DFT results

MgK2C2O6 in No. 166, substitutional Al on the C site, on 1 of 8 sublattice sites by BLYP (remark: doubtful: the moment doesn't fit the electron count, so bands are partly filled on this k-mesh) → total spin magnetic moment of the cell 0.663 Bohr magnetons, max. atomic spin moment m_s 0.107 Bohr magnetons
Au4CsRbAsP in No. 22 by r2SCAN meta-GGA (remark: doubtful) → imaginary part of the refractive index at 589 nm 2.142
AgInSe2 in R3m, (11-20) surface, 6.5 Å film by HSE06 hybrid DFT (remark: doubtful: this k-mesh is coarse for a metal) → electron affinity 4.42 eV
Y4N2Te3 (010) in No. 12, 4.0 Å thin film by AM05 (remark: doubtful: it includes the strain energy of another functional's geometry) → E_surf 0.62 J/m2
Ga3In3AsSb5 in No. 8, neutral In-on-Ga antisite defect (next to 4 Sb), 36-site supercell, all Δμ = 0 relative to the elemental phases by r2SCAN meta-GGA → formation energy -0.10 eV
TiCoNi4Al4 in P1, neutral Ni vacancy (next to 6 Al and 2 Ti), 30-atom cell by BEEF-vdW → density of electronic states g(E) within roughly 0.4 eV on either side of the Fermi level 0.575 states/eV per atom
Al5Ni2PtCo2 in No. 99, neutral missing Al atom (next to 8 Co), 40-site supercell by mBEEF → density of electronic states g(E) within roughly 0.4 eV on either side of the Fermi level 0.368 states/eV per atom
La5PSb4 (100) in No. 139, 9.0 Å thin film by HSE06 hybrid DFT → IP 3.64 eV